First-principles data

Calculations on Mn2P2Sr (space group #164) with HISS (remark: doubtful: it relaxed to a cell whose proportions differ from the given one's by over 8%) yield a volume of 22.7 Å3/atom.
Calculations on FeMnTe2 (space group #115) with BEEF-vdW yield a volume of 23.0 Å3/atom.